First-principles data

cubic RuSi (space group Pm-3m, cubic), bromine at an interstitial site, minimum-energy Br site, neighbors: 2 Si and 4 Ru, with Si dislodged from host lattice sites / r2SCAN meta-GGA / Bader charge of Br: -0.84 e / Bader volume of Br: 15.4 Å³
cubic RhAl (space group Pm-3m, cubic), bromine at an interstitial site, lowest-energy site, Br coordinated by 2 Al and 4 Rh / r2SCAN meta-GGA / Bader charge of Br: -0.82 e / Bader volume of Br: 16.4 Å³
AlN(0001) slab with three F adatoms per four first-layer Al atoms, Br atom (bonded to H, and to Al of the surface; donating an H bond to F) of intact adsorbed HBr, adsorption density 1.00 nm⁻² / r²SCAN on r²SCAN+rVV10 geometries (remark: the slab has an unscreened polarization field; at best metastable, as a reacted form is lower; a bond of the surface opens) / Bader charge of Br (ground state): -0.34 e / Bader charge of Br (with the core hole, counting its charge): 0.25 e / adsorbate's gain of Bader electrons with the core hole (which overstates the charge transfer): 0.22